First-principles data

Formula	Symmetry	Case	Functional	Remark	Spin-up minus spin-down p occupation in the atom's PAW sphere [electrons]
monoclinic HfO2	P21/c	Os on Hf's site, charge +2, spin 1, about C1 symmetry, nucleus: O with 1 Os at 1.93 Å and 2 Hf at 2.17 to 2.19 Å, 1.93 Å from the atom with the most spin	HSE	-	0.133
cassiterite (stannic oxide)	-	Ga_Sn–F_O center, charge +1, spin 1/2, about Cs symmetry, nucleus: O with 1 Ga at 1.97 Å and 2 Sn at 2.09 to 2.10 Å, 2.77 Å from the atom with the most spin, mean of 2 alike	HSE	-	0.026
monoclinic zirconium oxide	-	N_O–La_Zr center, charge +1, spin 1/2, on the O site with 3 Zr at a mean 2.09 Å, about C1 symmetry, nucleus: O with 3 Zr at 2.08 to 2.12 Å, 2.7 Å from the atom with the most spin	HSE	-	0.023
c-boron nitride	-	H_i–Be_B center, charge -1, spin 1/2, about C3v symmetry, nucleus: N with 4 B at 1.55 to 1.59 Å, 1.89 Å from the atom with the most spin, mean of 3 alike	HSE	this charge is never the stable one	0.023
wurtzite GaN	P63mc	Mn on Ga's site next to Zn on Ga's site, charge +1, spin 1, about Cs symmetry, nucleus: N with 1 Mn at 1.75 Å, 2 Ga at 2.02 Å and 1 Zn at 2.18 Å, 1.75 Å from the atom with the most spin	HSE	-	-0.063
alpha-Al2O3	R-3c	interstitial Rh, charge +1, spin 1, about S6 symmetry, nucleus: O with 4 Al at 1.88 to 2.09 Å and 1 Rh at 2.15 Å, 2.15 Å from the atom with the most spin, mean of 6 alike	HSE	-	0.064
monoclinic gallia	-	Be_Ga–Al_Ga center, charge 0, spin 1/2, on the Ga site with 4 O at a mean 1.84 Å and the Ga site with 6 O at a mean 2.00 Å, about C1 symmetry, nucleus: Be with 3 O at 1.60 to 1.65 Å, part of the defect, 2.01 Å from the atom with the most spin	HSE	-	-0.004
magnesia (MgO)	-	Ti_Mg–F_O center, charge 0, spin 3/2, about Cs symmetry, nucleus: O with 5 Mg at 2.05 to 2.11 Å and 1 Ti at 2.23 Å, 2.23 Å from the atom with the most spin	HSE	-	0.007
wurtzite ZnO	P63mc	Ag on Zn's site next to a vacancy of Zn, charge +1, spin 1, about C1 symmetry, nucleus: O with 3 Zn at 1.97 to 1.99 Å and 1 Ag at 2.25 Å, 6.25 Å from the atom with the most spin	HSE	the ground state is unsure	-0.141
low quartz (silicon dioxide)	-	Na_i–Mg_Si center, charge 0, spin 1/2, about C1 symmetry, nucleus: O with 1 Si at 1.64 Å, 1 Mg at 1.97 Å and 1 Na at 2.46 Å, with the most spin	HSE	-	0.438
cubic yttrium(III) oxide	Ia-3	F_O–F_O center, charge +1, spin 1/2, about C1 symmetry, nucleus: O with 4 Y at 2.22 to 2.33 Å, 4.23 Å from the atom with the most spin	HSE	this charge is never the stable one	0.008
hafnium zirconate (HfZrO4)	Pc	H_i–Y_Hf center, polar orthorhombic phase, Hf and Zr in alternate (001) planes, charge +1, spin 1/2, about C1 symmetry, nucleus: O with 2 Zr at 2.06 to 2.36 Å, 1 Hf at 2.16 Å and 1 O at 2.34 Å, 2.34 Å from the atom with the most spin	HSE	-	0.289
hexagonal lanthanum(III) oxide	P-3m1	O_i–Ge_La center, charge 0, spin 1/2, about C1 symmetry, nucleus: O with 1 Ge at 1.76 Å and 3 La at 2.55 to 3.11 Å, part of the defect, 2.19 Å from the atom with the most spin	HSE	this charge is never the stable one	0.340
aluminium nitride (AlN)	-	V_Al–Zn_Al center, charge -1, spin 3/2, about Cs symmetry, nucleus: N with 3 Al at 1.84 Å, 3.24 Å from the atom with the most spin	HSE	-	0.229
anatase titania	I41/amd	N_O–N_O center, charge +1, spin 1/2, about Cs symmetry, nucleus: N with 1 N at 1.31 Å and 2 Ti at 1.90 to 1.93 Å, part of the defect, 1.31 Å from the atom with the most spin	HSE	this charge is never the stable one	0.209
α-quartz germanium oxide	P3121	Hf_Ge–Hf_Ge center, charge +1, spin 1/2, about C1 symmetry, nucleus: O with 1 Ge at 1.73 Å and 1 Hf at 1.92 Å, 2.68 Å from the atom with the most spin	HSE	a lower, rearranged state exists	0.033
hafnium orthosilicate (HfSiO4)	I41/amd	V_O–La_Hf center, charge -2, spin 1/2, about Cs symmetry, nucleus: O with 1 Si at 1.60 Å, 1 Hf at 2.06 Å and 1 La at 2.62 Å, 4.63 Å from the atom with the most spin	HSE	-	0.003